First-principles data

1. adsorbate-free Co(0001), surface Co atom (bonded to H and 9 Co, and to B of the adsorbate; level with the adsorbate-free surface's top heavy atom; one of 2 alike) beside reacted B2H6 (split into B2H5 (on Co) and H (on Co)), surface coverage 1.19 nm⁻²: RPBE ΔSCF on r2SCAN+rVV10 geometries (remark: its lab check passed, but had no case like this; its calibration, in a metal, may not carry over; other products may be lower; about the mean of a spin-split line) Co 2p3/2 binding energy (referenced to the Fermi level, calibrated to one measured line) 778.29 eV
2. (111)-oriented CoSi2 with a bare surface ending in the atomic planes Si, Co, Si, surface Co atom (bonded to 7 Si, and to C of the adsorbate; 0.3 Å below the adsorbate-free surface's top heavy atom) beside reacted W(CO)6 (split into C5O5W (on Co and Si) and CO (on Co)), surface coverage 0.91 nm⁻²: RPBE ΔSCF on r2SCAN+rVV10 geometries (remark: its lab check passed, but had no case like this; its calibration, in a metal, may not carry over; other products may be lower) Co 2p3/2 binding energy (referenced to the Fermi level, calibrated to one measured line) 779.11 eV